DFT results

amorphous HfO2 on amorphous SiO2, Hf atom (bonded to 5 O at 1.99 to 2.15 Å; 4.9 Å from the defect's centre; 0.8 Å into the amorphous HfO2 from the interface) at interstitial O (charge 0; 0.3 Å into the amorphous HfO2 from the interface) in a stack by PBEsol ΔSCF on HSE06 geometries (remark: atoms' shifts narrowly missed their lab check; one small model of the interface; a lower structure may be missing; the frozen core made Hf's shifts 21% too large in test molecules) => Hf 4f BE shift (reference: mean peak position inside the amorphous HfO2, defect absent) 0.19 eV, initial-state (IS) core-level shift ΔEIS of Hf 4f, with the mean binding energy inside the defect-free amorphous HfO2 taken as zero -0.01 eV, ΔBE(Hf 4f), final-state component, w.r.t. avg. BE inside defect-free a-HfO2 0.20 eV